| crystal | symmetry | case | method | remark | defect formation energy [eV] |
|---|---|---|---|---|---|
| Ga3Al2N2As3 | Cm, no. 8 | neutral As_i, 40-atom cell, from the pure elements | MACE-MPA-0 (machine-learned potential) | - | 1.92 |
| Cd6SSe3Te2 | Cm, no. 8 | neutral F_i, 24-atom cell, from the pure elements | PET-MAD-S 1.6 (machine-learned potential) | - | -2.38 |
| HfTi5N6 | P4/mmm | neutral N vacancy (site 3 of 4), 48-atom cell, from the pure elements | PET-MAD-S 1.6 (machine-learned potential) | - | 2.63 |
| Cd4Hg4S5Te3 | Pm | neutral S vacancy (site 4 of 5), 32-atom cell, from the pure elements | optPBE-vdW | doubtful: it includes the strain energy of another functional's geometry | 0.94 |
| Ti4TaV3C4 | R3m | neutral C vacancy (next to 3 Ti and 3 V), 24-atom cell, from the pure elements | r2SCAN | - | 2.66 |
| Hf2VSnS8 | P2/m, no. 10 | neutral Vac_S (next to 1 Hf and 2 V), 36-atom cell, from the pure elements | HSE06+D3(BJ) | doubtful: it includes the strain energy of another functional's geometry | 1.19 |
| Ca2AlO4 | I4/mmm | neutral O vacancy (next to 2 Al), 35-atom cell, from the pure elements | r2SCAN | - | -0.50 |
| Ba2Pt4NiGe3 | P-4m2 | neutral Pt vacancy (site 1 of 3), 30-atom cell, from the pure elements | r2SCAN | - | 1.37 |
| BaCa4Zn | P4/mmm, no. 123 | neutral H_i, 24-atom cell, from the pure elements | PBEsol | - | -0.78 |
| TiNb2WC2 | Pm, no. 6 | neutral Ti_i, 24-atom cell, from the pure elements | r2SCAN | - | 5.12 |
| MgCdSn4O6 | Cm, no. 8 | neutral V_O (next to 1 Mg and 3 Sn), 36-atom cell, from the pure elements | MS-PBEl | doubtful: it includes the strain energy of another functional's geometry | 4.10 |
| Pt2PdZn4 | I4/mmm | neutral Zn-on-Pt antisite, 28-atom cell, from the pure elements | HSE06 | doubtful: it includes the strain energy of another functional's geometry | 1.73 |
| Cs4Sb2O5 | Cm | neutral Cs vacancy (site 4 of 4), 44-atom cell, from the pure elements | WC | doubtful: it includes the strain energy of another functional's geometry | 3.34 |
| RuRh2Al3 | P4/mmm, no. 123 | neutral Ru_Al (14-fold site), 24-atom cell, from the pure elements | r2SCAN+SOC | - | 3.24 |
| SrScAs | P4/nmm, no. 129 | neutral V_Sc, 48-atom cell, from the pure elements | HSE06 | doubtful: it includes the strain energy of another functional's geometry | 0.66 |
| Ti13Co2 | P-1, no. 2 | neutral Ti_Co, 30-atom cell, Ti-rich | PET-MAD-S 1.6 (machine-learned potential) | - | 1.11 |